Within rev-vdW-DF2, NbW<sub>2</sub>Mo<sub>3</sub>S<sub>6</sub>Se<sub>6</sub> in No. 189 is found to have an energy of mixing from WMoS2Se2 and NbMoS2Se2 in the P-6m2 structure of -7.766 meV/atom.